K2NaSb [F-43m], element: Na
functional: PBEsol, harmonic
root-mean-square displacement of Na along one axis at 298 K by PBEsol: 0.204 Å